First-principles data

| Crystal | Space group | System | Functional | Remark | CBM effective mass [mₑ] |
|---|---|---|---|---|---|
| SrAg2Te2 | I4/mmm | - | DFT-PBEsol | - | 0.20 |
| KFr3Br4 | Cmmm, orthorhombic | - | DFT-HSE06 | - | 0.36 |
| Mg4RbSb3 | P4/mmm, tetragonal | - | LMBJ | doubtful | 0.31 |
| layered hexagonal MoMgN2 | - | uniaxial [11-20] strain of +1%, laterally clamped | DFT-r2SCAN | - | 0.60 |
| ZnBa2S3 | Pnma, orthorhombic | (001) plane strained biaxially by +0.8% | DFT-HSE06 | - | 0.55 |
| IrYH6 | R-3m, rhombohedral | - | DFT-r2SCAN | doubtful | 0.65 |
| BiAsSe2Te | R-3m, rhombohedral | - | mBEEF | - | 0.14 |
| C3H3BrO2 | Cmc2_1, orthorhombic | at p = 3 GPa | PBEsol+D4 | doubtful | 2.27 |
| C10H12N2O8S2 | P-1 | -2% biaxial strain in the (001) plane | rVV10 | doubtful | 3.84 |
| SnS2 | Fd-3m, cubic | - | DFT-PBEsol | - | 0.40 |
| SrRb2F2I2 | I4/mmm, tetragonal | - | PBEsol+D3 | - | 0.33 |
| HgRb2Cs2Sb2 | R-3m, rhombohedral | - | DFT-PBEsol | - | 0.27 |